First-principles data

With r2SCAN, we obtain for a Ne(i) center in Cu7Si (Fm-3m, no. 225) an excess volume of the cell with one added Ne atom over the pristine cell of 24.6 Å^3 and a change in total cell magnetisation on addition of one neon atom of 0.00 μB.